Computed values

## CuGePS in Pca21, no. 29
DFT-HSE06 results
average volume per atom: 19 Å³/atom

## RhCoCa3O6 in R-3c, no. 167
DFT-r2SCAN results
average volume per atom: 12 Å³/atom

## Ta4SeS in P4mm
optB88-vdW results
average volume per atom: 18 Å³/atom

## Zr5S2 in C2/c, no. 15
DFT-r2SCAN results
average volume per atom: 20 Å³/atom